{"compound": "Al-site-doped AlP (F-43m) with 7.6×10²⁰ Sn atoms per cm³ (3.12% of that sublattice)", "system": "without spin-orbit coupling, periodic arrangement of neutral dopant atoms, undoped bulk r2SCAN cell dimensions", "method": "HSE06 on r2SCAN geometries", "remark": "not checked against measurements", "mean energy of the Sn s level in the conduction band (above the valence band edge) [eV]": 3.17, "bottom of the Sn s level in the conduction band (above the valence band edge) [eV]": 3.17, "top of the Sn s level in the conduction band (above the valence band edge) [eV]": 3.17, "filling of the Sn s level in the conduction band [%]": 0.0, "share on Sn of the Sn s level in the conduction band [%]": 27}